{"formula": "L10 FePt", "sg": "P4/mmm", "case": "+4.5% shear strain between [110] and [001]", "xc": "PBEsol+DMFT", "maximum PM-phase persistent d-shell moment [μ_B]": 2.661, "largest instantaneous d-shell magnetic moment [μ_B]": 2.866}
{"formula": "Nb2Ga3", "sg": "Cmcm", "xc": "PBEsol+DMFT", "maximum PM-phase persistent d-shell moment [μ_B]": 0.134, "largest instantaneous d-shell magnetic moment [μ_B]": 1.770, "QP mass enhancement": 1.133}
{"formula": "Rh3Co4Ni", "sg": "Pm", "case": "+6.75% shear strain between [100] and [010]", "xc": "PBEsol+DMFT", "maximum PM-phase persistent d-shell moment [μ_B]": 0.944, "largest instantaneous d-shell magnetic moment [μ_B]": 1.707, "QP mass enhancement": 2.093}
{"formula": "SnTi3Se6Te2", "sg": "P3m1", "case": "at 4.5 GPa", "xc": "PBEsol+DMFT", "maximum PM-phase persistent d-shell moment [μ_B]": 0.102, "largest instantaneous d-shell magnetic moment [μ_B]": 1.518, "QP mass enhancement": 1.087}
{"formula": "ordered TiI2.5Br0.5", "sg": "Cm", "xc": "PBEsol+DMFT", "maximum PM-phase persistent d-shell moment [μ_B]": 1.028, "largest instantaneous d-shell magnetic moment [μ_B]": 1.497}
{"formula": "MoPt2", "sg": "Immm", "case": "+1% biaxial strain in the (010) plane", "xc": "PBEsol+DMFT", "maximum PM-phase persistent d-shell moment [μ_B]": 0.144, "largest instantaneous d-shell magnetic moment [μ_B]": 1.793, "QP mass enhancement": 1.083}
{"formula": "Pd3Co", "sg": "P6_3/mmc", "case": "+1.5% biaxial strain in the (0001) plane, other dimensions held", "xc": "PBEsol+DMFT", "maximum PM-phase persistent d-shell moment [μ_B]": 1.901, "largest instantaneous d-shell magnetic moment [μ_B]": 2.029}
{"formula": "MgLa3Mn", "sg": "Pm-3m", "xc": "PBEsol+DMFT", "maximum PM-phase persistent d-shell moment [μ_B]": 0.624, "largest instantaneous d-shell magnetic moment [μ_B]": 2.044, "QP mass enhancement": 1.243}